Sc2SbTe [R-3m, No. 166] | TASK | calculated band gap: 0.00 eV